Q: What does r2SCAN+rVV10 give for initially bare AlN(10-10), after adsorbing 6.5 HF per nm² (0.93 nm² cell) (remark: from a provisional projection)?
A: The average N-Al back-bond ICOHP before surface modification (bonds that stay intact, surface N that receives 1 added H) is -6.81 eV and the avg. ICOHP (N–Al back bonds, intact), after modification, surface N bound to 1 added H is -5.56 eV.

Q: What does r2SCAN+rVV10 give for Al(111) + 3.6 N/nm² (adsorbed on the bare surface) (in-plane supercell area: 0.83 nm2) (remark: a rebuilt layer, which a real surface needn't reach; from a provisional projection)?
A: The initial-state average ICOHP of the back bonds to Al left unbroken, for surface Al that gains 1 added N neighbours is -1.97 eV and the final-state average ICOHP of the unbroken back bonds to Al of surface Al atoms having 1 added N neighbours is -1.61 eV.

Task: estimate the r2SCAN+rVV10 result for O-adsorbed NiAl(110) (θ = 1.1 O/nm², initially adsorbate-free surface) (in-plane supercell area: 0.92 nm2) (remark: from a provisional projection).
Answer: average Ni-Al back-bond ICOHP before surface modification (bonds that stay intact, surface Ni that receives 1 added O) -1.56 eV and avg. ICOHP (Ni–Al back bonds, intact), after modification, surface Ni bound to 1 added O -1.31 eV